Computed values

[r2SCAN+SOC] Cs2KGa3F12 in R-3m: valence spin splitting = 0.00 meV, valence spin splitting coefficient α = 0.00 eV Å, conduction spin splitting = 0.00 meV, conduction spin splitting coefficient α = 0.00 eV Å
[r2SCAN+SOC] TlCdRhCl6 in P312: valence spin splitting = 130 meV, conduction spin splitting = 67 meV